DFT results

## Cs3H2Br (P-3m1, No. 164), neutral H vacancy (VH), 24-atom cell
r2SCAN results
total spin magnetic moment of the cell: 1 μ_B
largest local spin magnetic moment μ_spin: 0.017 μ_B

## Li2ZnGeO4 (Pmn21), (110) surface, 8.2 Å film
LDA results
remark: doubtful: it includes the strain energy of another functional's geometry
surface energy: 0.86 J/m²

## W3Pd13 (Amm2, No. 38)
r2SCAN results
DOS near EF (about ±0.4 eV): 0.723 states/eV per atom

## Sr2P (R-3m, No. 166), (11-20) surface, 8.8 Å film
optB88-vdW results
WF: 2.63 eV

## GdCoSi3 (I4mm, No. 107), (1 0 0) surface, 4.0 Å film
PBEsol+SOC results
DOS near EF (about ±0.2 eV): 0.850 states/eV per atom
largest local spin magnetic moment μ_spin: 6.725 μ_B
highest atom-resolved orbital moment mL in absolute value: 0.079 μ_B

## HfTiPd4Al2 (P-6m2, No. 187), (11-20) surface, 6.3 Å film
HISS results
WF: 4.38 eV

## ordered In0.875Al0.125As (I-4m2, No. 119), Cd replacing In (CdIn) (site 2 of 2), 1 in 14
PBEsol results
remark: doubtful
energy of substitution: 0.79 eV

## HfSn4SSe9, As replacing Se (AsSe) (site 2 of 9) in a sheet, 1 in 18
r2SCAN results
energy of substitution: 2.27 eV

## SrPtO3 (R-3, No. 148)
HISS results
theoretical Eg: 4.05 eV

## double perovskite Bi2MnNiO6 (P2_1/c, No. 14), neutral Mn-on-Ni antisite (MnNi), 40-atom cell
r2SCAN results
total spin magnetic moment of the cell: 23 μ_B
largest local spin magnetic moment μ_spin: 3.894 μ_B

## Ga6Al2P3As5 (Pm), neutral As-on-Al antisite (site 1 of 2), 32-atom cell, from the pure elements
WC results
remark: doubtful: it includes the strain energy of another functional's geometry
formation energy E_f: 2.49 eV

## AgCuAl2Te4 (I-42m), (100) surface, 12.1 Å film
HSE06 results
valence band maximum below the vacuum level: 5.64 eV

## Si4C (Imm2, No. 44), Bi replacing Si (BiSi) (site 2 of 5), 1 in 40
rev-vdW-DF2 results
DOS near EF (about ±0.4 eV): 0.112 states/eV per atom

## MgZn6O7 (Cm, No. 8)
M06-2X results
theoretical widest gap in the density of states around EF: 6.173 eV
theoretical energy gap between occupied and unoccupied states: 6.173 eV

## Ti2TaSn (P42/mmc), Mn substituting for Ti, 1 in 16
r²SCAN+rVV10 results
near-EF spin polarization: -3.63 %
largest local spin magnetic moment μ_spin: 3.593 μ_B

## Sc4PdZnGa2 (R-3m, No. 166)
GAM results
remark: doubtful: it includes the strain energy of another functional's geometry
heat of formation: -0.56 eV atom⁻¹

## Tl2Cu2ZrS4 (C2/m, No. 12)
PET-MAD-S 1.6 (machine-learned potential) results
remark: without LO-TO splitting
highest phonon wavenumber at q = 0 (without LO–TO splitting): 312 cm-1

## La2NiIn10 (I4/mmm, No. 139), neutral La vacancy (VLa), 26-atom cell, from the pure elements
HSE06 results
remark: doubtful: it includes the strain energy of another functional's geometry
formation energy E_f: 2.21 eV

## GeSSe, 2D sheet
r²SCAN+D3(BJ) results
remark: doubtful
valence band maximum below the vacuum level: 4.76 eV

## NbPt2 (Immm, No. 71), Sb replacing Pt (SbPt), 1 in 18
r2SCAN results
DOS near EF (about ±0.4 eV): 0.492 states/eV per atom

## HfSb2 (P4/nmm, No. 129), neutral Hf vacancy (VHf), 24-atom cell
HSE06 results
DOS near EF (about ±0.4 eV): 0.375 states/eV per atom

## TiSi2C3 (Cm, No. 8), neutral C vacancy (VC) (site 2 of 6), 48-atom cell, from the pure elements
r2SCAN results
formation energy E_f: 2.90 eV

## RuIrO4 (I4_1md, No. 109), neutral H at an interstitial site (H_{i}), 24-atom cell, from the pure elements
HSE06 results
remark: doubtful: it includes the strain energy of another functional's geometry
formation energy E_f: -0.45 eV

## LaTlSeTe (R3m, No. 160), S replacing Te (STe), 7.69% S
M06-HF results
theoretical widest gap in the density of states around EF: 6.900 eV
theoretical energy gap between occupied and unoccupied states: 6.900 eV

## layered perovskite Sr2RuO4 (I4/mmm)
BEEF-vdW results
DOS near EF (about ±0.4 eV): 0.489 states/eV per atom

## Co2GaSn3 (Fmm2, No. 42)
PBEsol results
volume per atom: 16.7 A^3/atom

## In3Se4 (R-3m, No. 166)
HSE06+D3(BJ) results
DOS near EF (about ±0.4 eV): 0.145 states/eV per atom

## ZnSnSb2 (I-42d), Cr substituting for Sn, 1 in 8
r²SCAN+rVV10 results
remark: doubtful: the moment doesn't fit the electron count, so bands are partly filled on this k-mesh
total spin magnetic moment of the cell: 2.796 μ_B
largest local spin magnetic moment μ_spin: 3.555 μ_B

## Ca3MnN4 (Pmn2_1, No. 31), Na replacing Ca (NaCa) (site 1 of 2), 1 in 12
r2SCAN results
DOS near EF (about ±0.4 eV): 0.264 states/eV per atom
near-EF spin polarization: 92.91 %
total spin magnetic moment of the cell: 3 μ_B
largest local spin magnetic moment μ_spin: 0.820 μ_B

## ordered W0.5Mo0.5Al (P4mm, No. 99), (1 1 0) surface, 9.1 Å film
LDA results
remark: doubtful: it includes the strain energy of another functional's geometry
surface energy: 2.16 J/m²

## In3GaP2Sb2 (P3m1, No. 156), Sn replacing In (SnIn) (next to 3 P and 1 Sb), 16.7% Sn
r2SCAN results
remark: doubtful
total spin magnetic moment of the cell: 0.103 μ_B
largest local spin magnetic moment μ_spin: 0.033 μ_B

## ZrNbAlC (P-3m1, No. 164), (10-10) surface, 8.3 Å film
PBEsol results
DOS near EF (about ±0.2 eV): 0.613 states/eV per atom